formula	case	functional	remark	result
amorphous HfO2 surface with 6.7 F atoms per nm²	reaction F* + HfCl4 → Cl* + HfFCl3 at a full inhibitor layer of aniline (bound by aniline → aniline*; 3.3 per nm²), less one molecule per cell,, 1.19 nm² cell	ωB97M-V//r2SCAN+rVV10	not checked against measurements; one patch of a glass that a learned potential made; the slab has a lower form	E_TS relative to the separated reactants -1.51 eV; E_a from the adsorbed state 0.03 eV; inhibitor-induced shift in transition-state energy (inhibited minus uninhibited surface, each at its best site) -0.37 eV; reaction energy to the adsorbed products, relative to the separated reactants -2.48 eV; E(separated products) − E(separated reactants) -0.17 eV
Cu(111) (clean surface)	dicarbonyl(cyclopentadienyl)cobalt adsorbed on a full inhibitor layer of acetylacetone (enol) (bound by Hacac → C5H7O2* + ½ H2; 2.7 per nm²), 1.48 nm² cell	r2SCAN+rVV10	the inhibitors move aside, over an unknown barrier	shortest Co–Cu distance between the molecule and the surface (Co in the molecule, Cu in the surface) 2.54 Å; shortest C–Cu distance between the molecule and the surface (C in the molecule, Cu in the surface) 1.94 Å; height of the precursor Co atom above the topmost heavy atom of the undisturbed layer -1.4 Å; Bader charge of the adsorbate -0.53 e
amorphous SiO2 surface with an OH density of 4.1 nm⁻²	reaction Co(CO)3(NO) → Co(CO)2(NO)* + CO, 1.45 nm² cell, gas at 10 Pa	transition-state theory on ωB97M-V//r2SCAN+rVV10	r2SCAN+rVV10 missed its lab check on sticking probabilities; its electronic state is in doubt; one patch of a glass that a learned potential made; the slab has a lower form	log10 of the net rate per site in s⁻¹ at 150 °C, ignoring competing reactions -4.7; log10 of the net rate per site in s⁻¹ at 250 °C, ignoring competing reactions -3.6; log10 of the net rate per site in s⁻¹ at 350 °C, ignoring competing reactions -2.9; log10 of the net rate per site in s⁻¹ at 450 °C, ignoring competing reactions -2.3
(2×1) oxygen-covered W(110) surface (½ ML in threefold sites)	reaction [C4H9S]* + Ru(EtCp)2 → EtCp* + [C4H9S]Ru(EtCp) (Ru(EtCp)2 = bis(ethylcyclopentadienyl)ruthenium) at a full inhibitor layer of butanethiol (bound by BuSH → C4H9S* + ½ H2; 5.3 per nm²), 1.70 nm² cell	r2SCAN+rVV10	not checked against measurements; an inhibitor lifts off the surface, over an unknown barrier; from a constrained structure, not a true saddle	E_TS relative to the separated reactants 6.21 eV; E_a from the adsorbed state 6.86 eV
H-passivated Si(100)-2×1 with each dimer atom bonded to one H	reaction Hf(OiPr)4 → HfC12H28O4(H)* (in which the surface's Si-H bond parts, with what it took from the surface in brackets; Hf(OiPr)4 = tetraisopropoxohafnium), 2.36 nm² cell	HSE06-D3(BJ)//r2SCAN+rVV10	not checked against measurements; other bonds change too	reaction energy to the adsorbed products, relative to the separated reactants -0.64 eV
bare Mo(110)	reaction Mo(cht)(CO)3 → Mo(cht)(CO)2* + CO* (Mo(cht)(CO)3 = tricarbonyl(cycloheptatriene)molybdenum) at a full inhibitor layer of aniline (bound by aniline → C6H6N* + ½ H2; 2.6 per nm²), 1.54 nm² cell	r2SCAN+rVV10	-	min of the two reacting Mo-C distances at the TS 2.16 Å; longer forming-or-breaking Mo-C distance at the TS 3.12 Å
clean TiN(100)	reaction C4H7O2* → C4H7O* + O* at a full inhibitor layer of butanoic acid (bound by nPrCOOH → C4H7O2* + ½ H2; 5.6 per nm²), 1.78 nm² cell	optB88-vdW//r2SCAN+rVV10	r2SCAN+rVV10 missed its lab check on layers' densities and losses	activation energy E_a 2.28 eV
bare amorphous Al2O3	reaction Ru(tmm)(CO)3 → Ru(tmm)(CO)2* + CO (Ru(tmm)(CO)3 = tricarbonyl(trimethylenemethane)ruthenium), 1.11 nm² cell	ωB97M-V//r2SCAN+rVV10	not checked against measurements; one patch of a glass that a learned potential made	reaction energy to the adsorbed products, relative to the separated reactants -0.21 eV; E(separated products) − E(separated reactants) -0.04 eV; E_des of the gaseous product 0.17 eV
amorphous MoO3 with 4.1 OH per nm² (a model of molybdenum's native oxide)	reaction O-H* + MoO2Cl2 → O-MoO2Cl* + HCl at a full inhibitor layer of pyridine (bound by pyridine → C5H4N* + H*; 2.0 per nm²), less one molecule per cell,, 1.46 nm² cell	rev-vdW-DF2//r2SCAN+rVV10	not checked against measurements; a structure isn't fully relaxed; one patch of a glass that a learned potential made	reaction energy to the adsorbed products, relative to the separated reactants -1.06 eV
Ru(0001) (clean surface)	tetrakis(dimethylamido)hafnium adsorbed on a full inhibitor layer of butyl(dimethylamino)dimethylsilane (bound by SiMe2(nBu)(NMe2) → SiC8H20N* + ½ H2; 1.9 per nm²), less one molecule per cell,, 1.57 nm² cell	rev-vdW-DF2//r2SCAN+rVV10	not checked against measurements; the inhibitors move aside, over an unknown barrier	molecular adsorption energy, E(surface + molecule) − E(surface) − E(molecule) -1.76 eV